With transition-state theory on r2SCAN+rVV10 (no better than guessing on published processes), we obtain for the initial uptake of bis(ethylcyclopentadienyl)ruthenium after the inhibitor (diethylamino)trimethylsilane (100 Pa; a layer with a one-molecule gap in each cell wherever it stays, which leaves SiOCH with none) on bare Cu(111) vs. methylated amorphous SiO2 standing in for SiOCH, σ(Si-CH3) = 2.8 nm⁻², σ(OH) = 1.4 nm⁻² (P_prec = 10 Pa) (remark: this method missed its lab check on sticking probabilities; first steps on ideal surfaces, not a film's selectivity; one patch of a glass that a learned potential made; the slab may have a lower form; this approach missed its lab check on selectivity; uptake on Cu(111) may be too high; uptake on SiOCH may be too high) a log10(R_Cu(111)/R_SiOCH) for uptake at 250 °C of 15.8 and a log10(R_Cu(111)/R_SiOCH) for uptake at 350 °C of 12.6.